{"formula": "gas-phase ion-pair formation e⁻ + W(NtBu)2(NMe2)2 → W(NtBu)2(NMe2)⁺ + NMe2⁻ + e⁻", "xc": "B2GP-PLYP-D3(BJ)//ωB97X-D3(BJ)", "remark": "not checked against measurements", "minimum energy thermochemically required for the reaction at 0 K [eV]": 9.60}
{"formula": "the gas-phase ion-pair formation e⁻ + GaH(NMe2) → Ga(NMe2)⁺ + H⁻ + e⁻", "xc": "B2GP-PLYP-D3(BJ)//ωB97X-D3(BJ)", "remark": "not checked against measurements", "minimum energy thermochemically required for the reaction at 0 K [eV]": 8.17}
{"formula": "the gas-phase dissociative electron attachment e⁻ + In(O)Me → InMe + O⁻", "xc": "B2GP-PLYP-D3(BJ)//ωB97X-D3(BJ)", "remark": "not checked against measurements", "minimum energy thermochemically required for the reaction at 0 K [eV]": 2.07}
{"formula": "the gas-phase ion-pair formation e⁻ + ZnMeBr → ZnMe⁺ + Br⁻ + e⁻", "xc": "CCSD(T)//ωB97X-D3(BJ)", "remark": "not checked against measurements", "minimum energy thermochemically required for the reaction at 0 K [eV]": 8.16}